Simulation summary

- reaction Al(CH3CH(CH2)CH3)(Cp)* → Al(Cp)* + CH3CH(CH2)CH3* on Al-terminated D023-ZrAl3(110): optB88-vdW//rev-vdW-DF2 (remark: this method puts whole depositions too far uphill) reaction energy for separately adsorbed reactants and products -0.06 eV
- non-crystalline In–Ga–Zn oxide with [In]:[Ga]:[Zn] = 5:1:6, O atom (bonded to 1 In and 3 Zn at 2.01 to 2.21 Å), defect-free quenched configuration #7: r²SCAN (remark: such values missed their lab check; a learned potential made the glass) ¹⁷O quadrupole coupling constant (C_Q) -1.92 MHz, η (EFG) 0.80
- reaction Ru(Me-amd)2(CO)2* → Ru(CH3NC(CH3)NCH2)(Me-amd)(CO)2* + H* on Ru(0001) precovered with 5.7 NH per nm², 1.59 nm² cell, Me-amd: N,N'-dimethylacetamidinate: optB88-vdW//rev-vdW-DF2 (remark: the same calculation in rev-vdW-DF2 missed its lab check on clean surfaces' barriers; the clean surface was searched harder than the layer) transition-state energy relative to that on the clean surface, both referenced to the gas phase 1.37 eV
- fluorinated bixbyite In2O3(111), with 10.1 F per nm², etch step HF(g) → F (on 1 In) + H (on 1 O) (HF splitting its H-F bond, starting over In and O), 1.78 nm² cell: RPBE//r²SCAN+rVV10 (remark: not checked against measurements; the surface has many forms, and lower ones may exist) adsorption energy before reaction (negative if bound) -0.59 eV, reaction energy relative to the separated reactants 0.05 eV
- C$_2$H$_4$NO$_2$⁻ binding to [Ce(H$_2$O)$_8$]³⁺ in water to give [Ce(C$_2$H$_4$NO$_2$)(H$_2$O)$_6$]²⁺ with release of 2 H$_2$O, ligand, in any protonation state: acetohydroxamate: ωB97M-V/SMD//B3LYP-D4 with no outer waters (remark: this method missed its lab check; the method's mean absolute error on like measurements is 9.3 log units) base-10 logarithm of the binding constant K at 25 °C 15.4, standard free energy of reaction (ΔG°_r, 25 °C) -87.9 kJ/mol
- the gas-phase ion-pair formation e⁻ + Y(OH)(OiPr)2 → Y(OiPr)2⁺ + OH⁻ + e⁻: PBE0-D3(BJ)//ωB97X-D3(BJ) (remark: not checked against measurements) thermodynamic threshold energy at 0 K 8.79 eV
- bare monoclinic HfO2(-111), surface Hf atom (bonded to 6 O, and to Cl of the adsorbate; 1.1 Å below the adsorbate-free surface's top heavy atom; one of 2 alike) beside intact adsorbed AlCl3, coverage 0.76 per nm²: r²SCAN ΔSCF on r²SCAN+rVV10 geometries (remark: its lab check passed, but had no case like this; less sure for a transition metal in a compound) hafnium 4f7/2 core-electron binding energy shift (ΔCEBE) from the same level in the substrate 0.20 eV, initial-state contribution to the Hf 4f7/2 core-level shift relative to the substrate peak 0.15 eV, screening component of the substrate-referenced hafnium 4f7/2 binding-energy shift 0.05 eV
- non-crystalline In–Ga–Zn oxide with [In]:[Ga]:[Zn] = 1:1:4, O atom (of a hydroxyl; neighbours Zn at 1.97 Å (which has 5 O), Zn at 2.07 Å (5 O), Zn at 2.09 Å (5 O); H at 0.970 Å; 0.97 Å from the defect) at interstitial H (charge +1; as a hydroxyl; nearest metals Zn at 2.4 Å, Zn at 2.4 Å, Zn at 2.5 Å, Zn at 2.7 Å and In at 2.7 Å), 1 eV smearing, energy calibration from the experimental ZnO peak position: LAK with a full core hole on r²SCAN geometries (remark: such values missed their lab check; a learned potential made the glass) O K-edge onset energy (σ = 0.25 Mb) 533.54 eV, O K-edge absorption centroid position in the 528–548 eV window 539.64 eV, position of the 1st of 3 absorption peaks at the O K edge 535.5 eV, energy of the 2nd of 3 peaks in the O K-edge XANES 538.3 eV, energy of the 3rd of 3 absorption maxima at the oxygen K edge 543.7 eV